Simulation summary

formula	space group	system	functional	remark	result	lab value
MgCdSe2	I-42d	-	HSE	-	lattice constant a 6.041 Å; lattice constant c 12.11 Å; density 4.428 g/cm³; mean distance to the nearest neighbour 2.598 Å; mean distance from Se to its 4 nearest neighbours 2.619 Å	-
La6RhCo2	P-31m	-	r²SCAN	-	lattice constant a 7.119 Å; lattice constant c 6.713 Å; density 5.942 g/cm³; mean distance to the nearest neighbour 2.771 Å; shortest distance between two atoms 2.761 Å	-
Rb3WO3F3	R3	substitutional hydrogen on the oxygen site, 1 out of 9	HSE	-	lattice constant a 6.527 Å; lattice constant c 15.80 Å; mean distance from the doped site to its nearest neighbour 1.769 Å; change in volume per atom -0.314 %	-
ordered PtS0.6Se1.2Te0.2	P3m1	-	r2SCAN+D3(BJ)	-	lattice constant a 3.711 Å; lattice constant c 25.75 Å	-
Pd2BiO4	P-1	substitutional indium on the bismuth site, 1 out of 4	r²SCAN	-	lattice constant a 5.616 Å; lattice constant b 6.142 Å; lattice constant c 6.385 Å; mean distance from the doped site to its 7 nearest neighbours 2.344 Å; change in volume per atom -2.493 %	-
D022 TaAl3	-	substitutional zirconium on the tantalum site, 1 out of 9	r²SCAN	-	lattice constant a 3.845 Å; lattice constant c 8.558 Å; mean distance from the doped site to its 12 nearest neighbours 2.846 Å; change in volume per atom 1.142 %	-
orthorhombic CuGeO3	-	substitutional bromine on the oxygen site (3-fold site), 1 out of 18	r2SCAN+D3(BJ)	not the ground state	lattice constant a 8.708 Å; lattice constant b 2.945 Å; lattice constant c 4.928 Å; mean distance from the doped site to its 3 nearest neighbours 2.547 Å; change in volume per atom 7.530 %	-
Zr2O	P42/mnm	-	r²SCAN	-	lattice constant a 5.406 Å; lattice constant c 3.291 Å; density 6.853 g/cm³; mean distance to the nearest neighbour 2.209 Å; mean distance from Zr to its 3 nearest neighbours 2.273 Å	-
MoPt3	Pmmm	-	r²SCAN	-	lattice constant a 2.769 Å; lattice constant b 3.971 Å; lattice constant c 5.524 Å	-
Cu3Au-type NbIr3	-	substitutional scandium on the niobium site, 1 out of 8	r²SCAN	-	lattice constant a 3.906 Å; mean distance from the doped site to its 12 nearest neighbours 2.789 Å; change in volume per atom 0.149 %	-
Sc2RuZn2	I4/mmm	-	r²SCAN	-	lattice constant a 3.234 Å; lattice constant c 16.20 Å; density 6.309 g/cm³; mean distance to the nearest neighbour 2.695 Å; shortest distance between two atoms 2.622 Å	-
NbMo2SiC4	P3m1	substitutional arsenic on the carbon site (next to 3 Nb and 1 Si), 1 out of 16	r²SCAN	-	lattice constant a 3.214 Å; lattice constant c 11.45 Å; mean distance from the doped site to its 4 nearest neighbours 2.435 Å; change in volume per atom 2.119 %	-
Mn3Fe3PtNi	P4mm	-	r²SCAN	-	lattice constant a 3.793 Å; lattice constant c 7.433 Å; density 9.103 g/cm³; mean distance to the nearest neighbour 2.615 Å; mean distance from Ni to its 12 nearest neighbours 2.651 Å	-
CsCaInBr6	P312	-	HSE	-	lattice constant a 7.318 Å; lattice constant c 8.107 Å; density 3.389 g/cm³; mean distance to the nearest neighbour 2.831 Å; shortest distance between two atoms 2.700 Å	-
Ag3Sn	P6_3/mmc	-	r²SCAN	-	lattice constant a 6.016 Å; lattice constant c 4.819 Å; density 9.724 g/cm³; mean distance to the nearest neighbour 2.957 Å; shortest distance between two atoms 2.946 Å	a = 2.98 Å (hcp); Ag3Sn (Pmmn): density 9.83 g/cm³ (aged filings)
SrPbTi2O6	P-1	-	r²SCAN	-	lattice constant a 3.778 Å; lattice constant b 8.833 Å; lattice constant c 9.040 Å	-